First-principles data

Mg2Sn5 in Pmmn
functional: r2SCAN
DOS(E_F): 0.43 per eV per atom